First-principles data

* α-cristobalite SiO$_{2}$(101) surface with 4.9 single silanol groups per nm², band of the Si-O stretch of O bonded to Ir and Si (mixed with the rock of CH2 bonded to two C; 2 modes per cell) at the reacting site after the step O-H* + Ir(EtCp)(cod) → O-Ir(cod)* + EtCpH (cod = 1,5-cyclooctadiene), cell area 1.6 nm²: r2SCAN+rVV10 (remark: such values missed their lab check in r2SCAN+rVV10; the product may have lower forms) lowest harmonic normal-mode frequency within the band 1012 1/cm, ω$_{harm}$ (highest mode of the band) 1024 1/cm, vibrational wavenumber (harmonic, probing field normal to the surface) 1020 1/cm, harmonic wavenumber ν̃ probed by an in-plane electric field 1015 1/cm
* Ru(0001) covered by a quarter monolayer of hcp-hollow O in a (2×2) structure, band of the antisymmetric C-H stretch of CH3 bonded to Ru (2 modes per cell) at the reacting site after the step Pt(MeCp)Me3 → Pt(MeCp)Me2* + Me*, cell area 1.0 nm²: r2SCAN+rVV10 (remark: such values missed their lab check in r2SCAN+rVV10; the product may have lower forms) lowest harmonic normal-mode frequency within the band 3084 1/cm, ω$_{harm}$ (highest mode of the band) 3088 1/cm